Computed values

harmonic transition-state theory on r2SCAN+rVV10//rev-vdW-DF2 run on reaction Sc(Me-amd)3* → Sc(Me-amd)2* + Me-amd* on Al/Sc-terminated Al3Sc(111), Me-amd: N,N'-dimethylacetamidinate (remark: the same calculation in rev-vdW-DF2 missed its lab check on barriers) finished: log10 of the forward rate constant in s⁻¹ (200 °C) = 9.9, log10 of the forward rate constant in s⁻¹ (300 °C) = 10.3, log10 of the forward rate constant in s⁻¹ (400 °C) = 10.6, log10 of the backward rate constant in s⁻¹ (300 °C, per site at unit coverages) = 6.3, log10 of the reaction probability per collision from the gas (300 °C) = 0.0